DFT results

Formula & Space group & Method & E$_{surf}$ [J m-2] \\
\hline
SiCF$_8$ (210) & P-43m & r²SCAN+rVV10 & 0.1 \\